Computed values

palladium(II) chloride (PdCl2) (#15), temperature: 600, doping: 21
functional: a relaxation time of 10 fs in r2SCAN with spin-orbit coupling
peak power factor with electrons at 600 K for 10 fs: 36.7 μW/(cm K²)
peak power factor with holes at 600 K for 10 fs: 27.2 μW/(cm K²)